Computed values

Calculations on Cd2Sb3Br [C2/c] with r²SCAN+rVV10 yield a volume of 32 Å³/atom. With DFT (r2SCAN), we obtain for Y5Pd2In [I4/mcm] a magnetisation of 0.038 T and a spin polarisation at Fermi level of 2 %.